ScPS4 (space group I-4) by r2SCAN+rVV10 -> density 2.44 g/cm³, cohesive energy 4.27 eV/atom
Pt2FeN (space group P4/nmm) by DFT-r2SCAN -> density 15.21 g/cm³, cohesive energy 5.07 eV/atom, states at Fermi level 0.525 per eV per atom